First-principles data

Q: What does PBEsol with a finer k-mesh on r2SCAN+rVV10 geometries give for a shorted capacitor of tetragonal (P4mm) PbZr0.5Ti0.5O3 (001) between Rh(001) electrodes (16 cation planes thick, ending in (Zr,Ti)O2 below and PbO above, ordered alloy, fcc Rh strained to fit the film, single domain, at the bottom electrode) (remark: the same calculation in r2SCAN+rVV10 missed its lab check; the electrode is strained by up to 6.0%; an interface reacted; includes any change in the interface's bonding)?
A: The electron barrier change ΔΦ<sub>n</sub> upon polarization switching (away from the electrode minus toward it) is 0.66 eV.

Q: What does r2SCAN+rVV10 give for a shorted capacitor of polar (Pca21) Hf0.5Zr0.5O2 (111) between Pt(111) electrodes (6 cation planes thick, ordered alloy, fcc Pt strained to fit the film, abrupt single-domain model, polarization counted from cubic fluorite, with Ta in place of all the outermost cations and 1/2 O added for each outermost cation at its top interface, at the top electrode) (remark: this method missed its lab check; an electrode reconstructed; includes any change in the interface's bonding)?
A: The electron barrier change ΔΦ<sub>n</sub> upon polarization switching (away from the electrode minus toward it) is -0.23 eV and the λ<sub>eff</sub> is -0.032 Å.

Q: What does PBEsol on r2SCAN+rVV10 geometries give for a RuAl/Hf<sub>0.5</sub>Zr<sub>0.5</sub>O<sub>2</sub>/RuAl capacitor (polar Pca2_1 (001) film, (110) electrodes, short-circuited) (8 cation planes thick, ordered alloy, CsCl-type RuAl strained to fit the film, abrupt single-domain model, polarization counted from cubic fluorite, with 1/2 O removed and 1/2 N added for each outermost cation at its top interface, at the top electrode) (remark: the same calculation in r2SCAN+rVV10 missed its lab check; includes any change in the interface's bonding)?
A: The electron barrier change ΔΦ<sub>n</sub> upon polarization switching (away from the electrode minus toward it) is -0.02 eV.

Task: estimate the PBEsol on r2SCAN+rVV10 geometries result for a shorted capacitor of polar (Pca21) Hf0.5Zr0.5O2 (001) between V-ended VN(111) electrodes (8 cation planes thick, ordered alloy, rock-salt VN strained to fit the film, abrupt single-domain model, polarization counted from cubic fluorite) (remark: the same calculation in r2SCAN+rVV10 missed its lab check; includes any change in the interface's bonding).
Answer: electron barrier change ΔΦ<sub>n</sub> upon polarization switching (away from the electrode minus toward it) -0.46 eV

Q: What does r2SCAN+rVV10 give for a short-circuited V(110)/HfO<sub>2</sub>(001)/V(110) capacitor with a polar Pca2_1 film (8-cation-plane slab, vanadium in the bcc structure strained in plane to fit the ferroelectric, abrupt interfaces, no domain walls, polarization taken relative to the cubic CaF2-type phase) (remark: this method missed its lab check; includes any change in the interface's bonding)?
A: The electron barrier change ΔΦ<sub>n</sub> upon polarization switching (away from the electrode minus toward it) is 0.31 eV and the λ<sub>eff</sub> is 0.027 Å.

Q: What does spin-polarized r2SCAN+rVV10 on geometries relaxed without spin give for a wurtzite Al<sub>0.67</sub>Sc<sub>0.33</sub>N(0001) capacitor with short-circuited Mo(110) electrodes (8 cation planes thick, ordered alloy with zigzag chains of the rarer cation, bcc Mo strained to fit the film, single domain, with Mg in place of all the outermost cations at its top interface, at the top electrode) (remark: the same calculation in r2SCAN+rVV10 missed its lab check; an interface reacted; includes any change in the interface's bonding)?
A: The electron barrier change ΔΦ<sub>n</sub> upon polarization switching (away from the electrode minus toward it) is 0.63 eV.

Task: estimate the PBEsol on r2SCAN+rVV10 geometries result for a shorted FeCAP made of (001)-oriented Pca21 Hf<sub>0.5</sub>Zr<sub>0.5</sub>O<sub>2</sub> and (111)-oriented, niobium-terminated NbN electrodes (8 cation layers, ordered alloy, rock-salt NbN strained to match the film, abrupt interfaces, single domain, polarization referenced to cubic fluorite) (remark: the same calculation in r2SCAN+rVV10 missed its lab check; an electrode reconstructed; a band edge may be pinned at the Fermi level; electrons in the film probably pin an interface's barrier; includes any change in the interface's bonding).
Answer: electron barrier change ΔΦ<sub>n</sub> upon polarization switching (away from the electrode minus toward it) 0.43 eV